DFT results

compound; system; functional; remark; result
Cmc21 Si2N2O(010) on Im-3m Nb(100); -; r2SCAN+rVV10; "an idealized interface; this method failed its lab check"; "inverse interfacial capacitance density in the static limit -1.2 m²/F; added EOT (electronic + ionic response) -0.4 Å"
Sb/InAlP2(001) Schottky junction; -; r2SCAN with HSE06 band edges; "this method failed a lab check: a barrier's change between two contacts on one III–V crystal; this method failed a lab check: a barrier's change between two nitrides or other such compounds on Si or Ge"; "n-SBH 1.13 eV; p-SBH 1.10 eV"
AgInS2(101) covered by CdBr2(0001) [4H polytype]; -; r2SCAN+rVV10; -; "work of separation 0.19 J/m²; d_min (film–substrate) 3.36 Å; dipole-induced potential shift at the interface -0.17 eV"
interface of YAl0.5Lu0.5O3 with KTaO3 on a (001) PbTiO3 substrate; -; a dielectric-dependent hybrid+SOC; this method failed a lab check: barrier for electrons; CBO (KTaO3 relative to YAl0.5Lu0.5O3) -3.385 eV
CdAs2(100) on a RuGa2(001) substrate; -; r2SCAN+rVV10 with HSE06 band edges; -; "VBO (CdAs2 relative to RuGa2) -0.84 eV; CBO (CdAs2 relative to RuGa2) -0.52 eV"
In2O3(100) covered by Cr2AlC(0001); -; r2SCAN+rVV10; -; d_min (film–substrate) 1.88 Å
La5Si3/Si(111) Schottky junction, with H segregated at the interface; -; r2SCAN with HSE06 band edges; this method failed its lab check; "n-SBH 0.44 eV; p-SBH 0.67 eV"
Sr(001) on diamond-type C(001); -; r2SCAN+rVV10 with HSE06 band edges; -; n-SBH 3.97 eV
Fm-3m Mg2Ge(111) on Fm-3m BaO(100); -; r2SCAN+rVV10 with HSE06 band edges; -; "VBO (Mg2Ge relative to BaO) 3.06 eV; CBO (Mg2Ge relative to BaO) 0.26 eV"
MoRh3 on Ge(001); -; r2SCAN; -; interfacial energy 0.00 J/m²
ScAl3N4(010) [wurtzite (11-20)] on a CaNb2O4(010) substrate; -; r2SCAN+rVV10 with HSE06 band edges; -; "VBO (ScAl3N4 relative to CaNb2O4) -3.89 eV; CBO (ScAl3N4 relative to CaNb2O4) -0.94 eV"
hexagonal CdS(10-10) covered by TaNi3(010); -; r2SCAN+rVV10; this method failed a lab check: work of separation; work of separation 2.06 J/m²
BP(110) on an YN(100) substrate; -; r2SCAN+rVV10 with HSE06 band edges; -; "VBO (BP relative to YN) -0.71 eV; CBO (BP relative to YN) 0.17 eV"
1L-HfS2/1L-CdPSe3; -; r2SCAN+rVV10 with HSE06 band edges; -; CBO (HfS2 relative to CdPSe3) -0.984 eV
Ti6Ge5(110) covered by Pd(111); -; r2SCAN+rVV10; -; "work of separation 4.39 J/m²; d_min (film–substrate) 2.31 Å; contact potential difference Φ(Pd) − Φ(Ti6Ge5) 0.69 eV"
Sn in place of Ga at the interface of Pt(311) on GaN(10-10); 2.02×10¹⁴ per cm²; r2SCAN; "a lone dopant may differ; an idealized interface; this method failed its lab check on Si and Ge"; "barrier height for electrons (Φ_B,n) 1.18 eV; Schottky barrier height for holes 1.18 eV"
Zn3P2(001) on a LaBO3(100) substrate; -; r2SCAN+rVV10 with HSE06 band edges; -; "VBO (Zn3P2 relative to LaBO3) 3.40 eV; CBO (Zn3P2 relative to LaBO3) -2.16 eV"
C2/m MnPS3(001) on F-43m ZnTe(110); -; r2SCAN+rVV10; -; "work of separation 0.18 J/m²; d_min (film–substrate) 3.68 Å; dipole-induced potential shift at the interface -0.04 eV"
Zr3Si in contact with ZrO2; -; r2SCAN; a learned potential made the glass; "Φ_m of the separated electrode 3.455 eV; work of adhesion W_ad for rigid separation 3.906 J/m²"
film of Ni2B(101) on BaMgF4(010); -; r2SCAN+rVV10 with HSE06 band edges; this method failed a lab check: a barrier's change between two metals on one substrate; "n-SBH 3.25 eV; p-SBH 6.21 eV"
RuSb2(101) on a Sc2O3(100) substrate; -; r2SCAN+rVV10 with HSE06 band edges; -; "VBO (RuSb2 relative to Sc2O3) 3.07 eV; CBO (RuSb2 relative to Sc2O3) -2.10 eV"
interface of InP with In0.5Al0.5As on a (001) InP substrate; -; HSE06+SOC; -; "CBO (In0.5Al0.5As relative to InP) 0.221 eV; VBO (InP relative to In0.5Al0.5As) -0.176 eV; calculated band gap of InP 1.384 eV; calculated band gap of In0.5Al0.5As 1.429 eV"
interface of Ge with Zn0.6875Cd0.3125S0.8125Se0.1875 on a (110) Ge substrate; -; HSE06+SOC; -; "VBO (Ge relative to Zn0.6875Cd0.3125S0.8125Se0.1875) 1.885 eV; calculated band gap of Ge 0.716 eV; calculated band gap of Zn0.6875Cd0.3125S0.8125Se0.1875 2.455 eV"
F-43m AlP(110) on P42/mnm MgF2(100); -; r2SCAN+rVV10 with HSE06 band edges; -; "VBO (AlP relative to MgF2) 5.89 eV; CBO (AlP relative to MgF2) -1.48 eV"